Computed values

YAuSi [P6<sub>3</sub>mc]; DFT-PBEsol; lowest optical phonon at the zone centre (negative if imaginary) 67.68 cm⁻¹
WNi<sub>2</sub>Cu [P4/mmm]; r²SCAN-L; density of states within about 0.2 eV of the Fermi level 0.576 states/eV per atom; mean Fermi velocity 4.068 10⁵ m/s
Ba<sub>2</sub>AsCl [P4/mmm]; DFT-PBEsol; theoretical band gap 0.00 eV
Ga4P2AsSb [P3m1], -2% uniaxial strain along [1-100]; DFT-PBEsol; energy relative to the unstrained cell 2.649 meV/atom; uniaxial stress, positive in tension -2.069 GPa
TiTa<sub>3</sub>Zr<sub>2</sub>N<sub>6</sub> [R32]; BEEF-vdW; formation energy -1.30 eV per atom
KAgZrF<sub>6</sub> [P312]; PET-MAD-S 1.6 (machine-learned potential) (remark: without LO-TO splitting); highest zone-center phonon 564 cm⁻¹
Pt<sub>6</sub>AuAs [Fm-3m]; DFT-r2SCAN; formation energy 0.04 eV per atom
CdLa<sub>3</sub>O [Pm-3m], uniaxially strained by -1% along [110]; optB88-vdW; lowest optical phonon at the zone centre (negative if imaginary) 68.31 cm⁻¹
Y<sub>2</sub>NS [R3m]; DFT-PBEsol; phonon-limited resistivity at 300 K 37.2 μΩ cm
Ca2NF [R-3m]; DFT-HSE06; theoretical band gap 3.05 eV
Hf<sub>3</sub>Ge<sub>3</sub>N<sub>8</sub> [R-3m], under biaxial strain of +1.5% in the (11-20) plane; DFT-PBEsol; lowest optical phonon at the zone centre (negative if imaginary) 77.07 cm⁻¹; mean electronic relative permittivity 8.872; long-wavelength refractive index (mean over directions) 2.979
NiCu<sub>2</sub> [P-3m1]; r²SCAN+rVV10; resistivity times mean free path, ρλ (in the basal plane) 6.297 10⁻¹⁶ Ω m²; resistivity times mean free path, ρλ (along c) 9.552 10⁻¹⁶ Ω m²
ScInAl<sub>2</sub>N<sub>4</sub> [R-3m], under biaxial strain of -3.6% in the (0001) plane; DFT-r2SCAN; volume 9.5 Å³ per atom
Hf<sub>2</sub>ZrSiO<sub>8</sub> [I-42m]; HISS; theoretical band gap 6.84 eV
BaCaAg2Sn2 [Imm2], -2.25% biaxial strain in the (100) plane; MACE-MPA-0 (machine-learned potential) (remark: without LO-TO splitting); highest zone-center phonon 136 cm⁻¹
SrZn<sub>2</sub>F<sub>6</sub> [C2/m], under biaxial strain of -2.4% in the (001) plane; DFT-PBEsol; lowest optical phonon at the zone centre (negative if imaginary) 73.49 cm⁻¹; mean electronic relative permittivity 2.299; long-wavelength refractive index (mean over directions) 1.516
Li<sub>2</sub>InCl<sub>3</sub> [P-4m2], pressurized to 4 GPa; DFT-PBEsol (remark: without LO-TO splitting); highest zone-center phonon 493 cm⁻¹
Co<sub>2</sub>NiAl [P4/mmm], uniaxially strained by -1% along [110]; DFT-HSE06; theoretical band gap 0.00 eV
CoVO<sub>3</sub> [Cmcm]; DFT-PBEsol (remark: doubtful; without LO-TO splitting); highest zone-center phonon 914 cm⁻¹
CaLaLiS<sub>3</sub> [C2/m], using the CaYLiS<sub>3</sub> cell parameters; DD-r²SCANH+SOC; theoretical band gap 2.56 eV
WRh<sub>3</sub> [Pm-3m]; SCAN; formation energy -0.23 eV per atom
Mo<sub>2</sub>Cr<sub>3</sub>Fe [R-3m], uniaxially strained by +1.5% along [11-20]; DFT-r2SCAN; lattice constant a 4.690 Å; lattice constant c 11.83 Å; density 8.832 g/cm³; mean distance to the nearest neighbour 2.488 Å; shortest distance from Mo to its first shell of neighbours 2.748 Å; longest distance from Mo to its first shell of neighbours 2.941 Å
YMoN<sub>3</sub> [Cmcm]; DFT-PBEsol; formation energy -1.00 eV per atom
Hf<sub>4</sub>RhAg [P4/mmm]; PET-MAD-S 1.6 (machine-learned potential); shear modulus (Hill average) 49.95 GPa; Young's modulus (Hill average) 131.6 GPa; elastic constant C11 170.4 GPa; elastic constant C12 84.69 GPa; elastic constant C13 104.2 GPa; elastic constant C33 155.8 GPa